K$_{2}$O$_{6}$Se$_{2}$Zn [R$\bar{3}$m] was studied in r²SCAN, where its splitting of the top two valence bands equals 0.06 eV.
As$_{2}$CdCs$_{2}$K$_{2}$ [R$\bar{3}$m] was studied in r2SCAN+rVV10, where its splitting of the top two valence bands equals 0.31 eV.
F$_{6}$GaIn$_{2}$Na [Fm$\bar{3}$m] was studied in r²SCAN, where its splitting of the top two valence bands equals 0.04 eV.
Within r2SCAN+rVV10, C$_{15}$H$_{12}$N$_{2}$O$_{4}$ [P$\bar{1}$] is found to have a splitting of the top two valence bands of 0.05 eV.
C$_{32}$H$_{30}$S$_{2}$ [P$\bar{1}$] was studied in r2SCAN+rVV10, where its splitting of the top two valence bands equals 0.63 eV.
NiP2O7 [R-3] was studied in r2SCAN+U, where its splitting of the top two valence bands equals 0.00 eV.
Within r2SCAN+rVV10, AgBaLaS$_{3}$ [Pnma] is found to have a splitting of the top two valence bands of 0.00 eV.
Within r2SCAN+rVV10, Na$_{3}$P$_{2}$SbSr$_{3}$ [P$\bar{6}$2m] is found to have a splitting of the top two valence bands of 0.22 eV.
Within r2SCAN+rVV10, AsCs$_{2}$Na [P6$_{3}$/mmc] is found to have a splitting of the top two valence bands of 0.00 eV.
Within r²SCAN, Li$_{2}$O [P4$_{2}$/mnm] is found to have a splitting of the top two valence bands of 0.38 eV.
Within r2SCAN+rVV10, HfP$_{2}$Se$_{6}$ [R3] is found to have a splitting of the top two valence bands of 0.22 eV.
La$_{2}$N$_{2}$Te$_{2}$Zr [I4/mmm] was studied in r²SCAN, where its splitting of the top two valence bands equals 0.00 eV.
Cs3B3O4(OH)4·2H2O [Cmc21] was studied in r²SCAN, where its splitting of the top two valence bands equals 0.02 eV.
C$_{11}$H$_{9}$F$_{3}$N$_{2}$O$_{3}$ [P$\bar{1}$] was studied in r2SCAN+rVV10, where its splitting of the top two valence bands equals 0.05 eV.
Within r2SCAN+rVV10, Br$_{4}$LaNa [P2/c] is found to have a splitting of the top two valence bands of 0.05 eV.
LaSnF5 [C2/c] was studied in r²SCAN, where its splitting of the top two valence bands equals 0.32 eV.
SrTe$_{4}$Y$_{2}$ [Pnma] was studied in r2SCAN+rVV10, where its splitting of the top two valence bands equals 0.08 eV.
Ac3PaP2N8 [P-3m1] was studied in r²SCAN, where its splitting of the top two valence bands equals 0.00 eV.
Within r²SCAN, Ca$_{3}$O$_{18}$Rh$_{2}$Se$_{6}$ [R$\bar{3}$c] is found to have a splitting of the top two valence bands of 0.00 eV.
BiInO$_{3}$ [C2/c] was studied in r²SCAN, where its splitting of the top two valence bands equals 0.00 eV.
C$_{12}$H$_{9}$BrN$_{2}$O [P$\bar{1}$] was studied in r2SCAN+rVV10, where its splitting of the top two valence bands equals 0.14 eV.
Mg$_{2}$O$_{3}$Sr [Immm] was studied in r²SCAN, where its splitting of the top two valence bands equals 0.20 eV.
Within r²SCAN, CsInO$_{8}$S$_{2}$ [P$\bar{3}$] is found to have a splitting of the top two valence bands of 0.00 eV.
alpha-SrCN2 [Pnma] was studied in r²SCAN, where its splitting of the top two valence bands equals 0.00 eV.